non-crystalline InGaZnO₄ formed by cooling at 3 kelvin per picosecond, Zn atom (bonded to 4 O at 1.92 to 2.39 Å), defect-free, quenched sample 1 by r2SCAN (remark: such values missed their lab check; a learned potential made the glass) → electric quadrupole interaction constant C_Q(⁶⁷Zn) 36.7 MHz, asymmetry η_Q of the quadrupole coupling tensor 0.47